Cd5AuAg2 [Immm] was studied in r2SCAN meta-GGA (remark: doubtful: the cell and its end members may not have kept one structure), where its energy of mixing from Au3Ag and Cd3Ag in the Cmmm structure equals -67.75 meV/atom.